Q: What does DFT-r2SCAN give for hexagonal CeNiAl intermetallic (P-62m, No. 189)?
A: The average volume per atom is 18.2 Å3/atom.

Task: estimate the SCAN0 result for trigonal ordered Ga₀.₅Al₀.₅As (P3m1, No. 156) (on the lattice of InAlAs2).
Answer: calculated band gap 1.62 eV

Task: estimate the r²SCAN+rVV10 result for trigonal cobalt gallium selenide Co₂Ga₂Se₅ (P-3m1, No. 164) (remark: doubtful).
Answer: DOS near E_F (about ±0.2 eV) 0.208 states/eV per atom

Q: What does DFT-HSE06 give for CsPo (P63/mmc)?
A: The calculated band gap is 0.00 eV.

Q: What does SevenNet-l3i5 (machine-learned potential) give for tetragonal ruthenium cobalt silicide RuCoSi (P4/nmm, No. 129)?
A: The lowest zone-center optical phonon frequency (negative if imaginary) is 93.68 cm^-1.

Task: estimate the DFT-r2SCAN result for orthorhombic Cr₅Fe intermetallic (Cmmm, No. 65) (remark: doubtful).
Answer: Debye temperature from elastic constants 573.6 K

Q: What does DFT-PBEsol give for LaLuAl2O6 (R32)?
A: The m_h* (harmonic average over directions) is 0.935 m₀.

Task: estimate the DFT-r2SCAN result for tetragonal calcium ruthenium platinum silicide CaRuPtSi₂ (I-4m2, No. 119).
Answer: R(589 nm) 52.25 %, real part of the complex refractive index at 589 nm 2.826, imaginary refractive index (589 nm) 3.006, real part of the complex refractive index at 193 nm 1.874 and imaginary refractive index (193 nm) 1.720

Task: estimate the optB88-vdW result for C22H24S2 (P-1) (remark: doubtful).
Answer: m_h* (harmonic average over directions) 4.572 m₀

Task: estimate the DFT (LDA) result for rhombohedral rubidium chromium selenide RbCrSe₂ (R-3m, No. 166) (spins parallel).
Answer: maximum site-projected spin moment 2.861 Bohr magnetons

Q: What does vdW-DF3-opt2 give for monoclinic Ag₃Sn₂ intermetallic (C2/m, No. 12)?
A: The DOS near E_F (about ±0.2 eV) is 0.336 states/eV per atom.

Q: What does DFT (LDA) give for C11b niobium disilicide (I4/mmm, No. 139)?
A: The DOS near E_F (about ±0.2 eV) is 0.315 states/eV per atom and the average electron speed at the Fermi level is 6.757 10⁵ m/s.